Computed values

## Ga2LaSc2 in I4/mmm
LDA results
remark: doubtful: it includes the strain energy of another functional's geometry
ΔEf: -0.5 eV/atom

## Au4GaHg3Mg4 in P-43m
PBEsol results
ΔEf: -0.3 eV/atom

## Pt3S6Te2Ti in P3m1
PET-OMat-S (machine-learned potential) results
remark: doubtful: it includes the strain energy of another functional's geometry
ΔEf: -0.2 eV/atom

## Ag3Cu5 in Cmmm
HSE06 results
ΔEf: 0.1 eV/atom

## C2NVZr2 in I4/mmm
BEEF-vdW results
ΔEf: -0.8 eV/atom

## Nb6PdRh in Pm-3
PBEsol results
ΔEf: -0.2 eV/atom

## AgCuTi4 in P4/mmm
r²SCAN results
ΔEf: -0.1 eV/atom

## PSbSnZn in Cc
PET-OMAD-S (machine-learned potential) results
ΔEf: -0.1 eV/atom

## Ge2N2O in Cc
LDA results
remark: doubtful: it includes the strain energy of another functional's geometry
ΔEf: -0.8 eV/atom

## F6GeLi2 in P-31m
RPA@r2SCAN results
ΔEf: -2.9 eV/atom

## Mg3NbO8Sb in R3m
RPA@r2SCAN results
ΔEf: -2.5 eV/atom

## C2NbTa2W in P3m1
PBEsol results
ΔEf: -0.5 eV/atom

## AgAuTi6 in Pm-3
PET-MAD-S 1.6 (machine-learned potential) results
ΔEf: -0.2 eV/atom

## Y2Ag3Pt3P2 in Fmm2
AM05 results
ΔEf: -0.6 eV/atom

## FTeY in P4/nmm
HSE06 results
ΔEf: -2.2 eV/atom

## Bi4MnRu in P2/m
PBEsol results
remark: not the ground state
ΔEf: 0.2 eV/atom

## F6InNaRb2 in I4/m
r²SCAN results
remark: doubtful
ΔEf: -3.0 eV/atom

## C2NaSe2 in C2/m
r²SCAN results
ΔEf: 0.0 eV/atom

## LiBaF3 in Pm-3m
PET-MAD-S 1.6 (machine-learned potential) results
ΔEf: -3.8 eV/atom

## I6NaRb2Rh in P-3m1
LDA results
ΔEf: -1.2 eV/atom

## ordered BaScAgSe0.5S2.5 in Cm
PBEsol results
ΔEf: -1.5 eV/atom

## Be2SeTe in I-42d
TM results
ΔEf: -0.5 eV/atom

## C3Nb4 in C2/m
HSE06 results
ΔEf: -0.7 eV/atom

## CuGaRh2 in Fm-3m
LDA results
ΔEf: -0.4 eV/atom

## Au2BaCdZn in F222
BEEF-vdW results
ΔEf: -0.5 eV/atom

## Hf2NbPt in Fm-3m
MACE-MPA-0 (machine-learned potential) results
ΔEf: -0.5 eV/atom

## Au5La in F-43m
PBEsol results
ΔEf: -0.5 eV/atom

## Cu2Sc2SeSTe2 in C2
MACE-MPA-0+D3(BJ) (machine-learned potential) results
ΔEf: -0.9 eV/atom

## B4InP4Sb in Imm2
SCAN results
remark: doubtful: it includes the strain energy of another functional's geometry
ΔEf: 0.0 eV/atom

## Cd2MnS3 in P63mc
MACE-MPA-0 (machine-learned potential) results
remark: not the ground state
ΔEf: -0.6 eV/atom

## ZnIn3PTe3Se in P1
HSE06 results
ΔEf: -0.5 eV/atom

## Zr2SSeTe2 in Pm
BEEF-vdW results
ΔEf: -1.2 eV/atom